Computed values

With r2SCAN+rVV10, we obtain for P-3m1 Ta2C(10-10) on Pna21 MgSiN2(100) a shortest distance across of 1.95 Å and an interface dipole of 0.813 eV.

With r2SCAN+rVV10, we obtain for Pnnm PtGe2(010) on Fm-3m MgO(100) a shortest distance across of 2.20 Å and an interface dipole of 2.44 eV.

With r2SCAN+rVV10, we obtain for the NbAs(103)/GaP(110) interface, coincidence cell 2 a shortest distance across of 2.35 Å and an interface dipole of 0.292 eV.

Calculations on the Ag3Sn(001)/TeO3(10-11) interface with r2SCAN+rVV10 yield a shortest distance across of 1.97 Å and an interface dipole of -1.66 eV.

Calculations on the Pt(100)/PbClF(001) interface with r2SCAN+rVV10 yield a shortest distance across of 2.36 Å and an interface dipole of 0.338 eV.

With r2SCAN+rVV10, we obtain for the Pd13Te3(100)/NaBr(100) interface a shortest distance across of 2.63 Å and an interface dipole of 1.34 eV.

Calculations on the PtSb(10-10)/LiH(100) interface with r2SCAN+rVV10 yield a shortest distance across of 2.99 Å and an interface dipole of 0.392 eV.

Calculations on the HfSi(001)/SiO2(110) [I-42d] interface with r2SCAN+rVV10 yield a shortest distance across of 2.01 Å.

Calculations on the NiAl(110)/InGaO3(11-20) interface with r2SCAN+rVV10 yield a shortest distance across of 1.79 Å and an interface dipole of 1.08 eV.

Calculations on the Ta2AlC(0001)/AlN(10-10) interface, coincidence cell 4 with r2SCAN+rVV10 yield a shortest distance across of 2.17 Å and an interface dipole of 1.56 eV.

With r2SCAN+rVV10, we obtain for the KH(110)/Cu3NbS4(110) interface, coincidence cell 2 a shortest distance across of 1.51 Å.

Calculations on the Tc(10-10)/BeO(10-10) interface with r2SCAN+rVV10 yield a shortest distance across of 2.13 Å and an interface dipole of 0.894 eV.

With r2SCAN+rVV10, we obtain for Fm-3m LiBr(100) on P-43m Cu3NbSe4(100) a shortest distance across of 2.48 Å.

With r2SCAN+rVV10, we obtain for the KCl(100)/Ba2BiSbO6(01-12) interface a shortest distance across of 2.76 Å.

Calculations on P213 PtAl(100) on P21/c ZrO2(11-1) with r2SCAN+rVV10 yield a shortest distance across of 1.81 Å and an interface dipole of 0.362 eV.

With r2SCAN+rVV10, we obtain for the TaIr3(100)/BaTe(100) interface a shortest distance across of 2.71 Å and an interface dipole of 2.03 eV.

Calculations on the TaMoN(001)/rhombohedral MoS2(0001) interface with r2SCAN+rVV10 yield a shortest distance across of 2.64 Å and an interface dipole of -1.77 eV.

With r2SCAN+rVV10, we obtain for P63/mmc PtSb(10-11) on Fd-3m C(111) a shortest distance across of 2.13 Å.

With r2SCAN+rVV10, we obtain for the Au(110)/trigonal SiO2(01-11) interface a shortest distance across of 2.12 Å.

Calculations on the Au(111)/CuInO2(01-12) interface with r2SCAN+rVV10 yield a shortest distance across of 2.45 Å and an interface dipole of 0.574 eV.

Calculations on the Nb3Al2C(110)/tetragonal BaTiO3(110) interface with r2SCAN+rVV10 yield a shortest distance across of 1.77 Å and an interface dipole of 0.447 eV.

Calculations on the V5Si3(100)/SnO2(100) interface with r2SCAN+rVV10 yield a shortest distance across of 1.79 Å and an interface dipole of -2.33 eV.

With r2SCAN+rVV10, we obtain for P6/mmm YCu5(10-10) on Pna21 MgSiN2(120) a shortest distance across of 2.23 Å and an interface dipole of -0.387 eV.

Calculations on the PrH2(110)/AlN(11-20) interface, coincidence cell 2 with r2SCAN+rVV10 yield a shortest distance across of 1.75 Å and an interface dipole of -1.92 eV.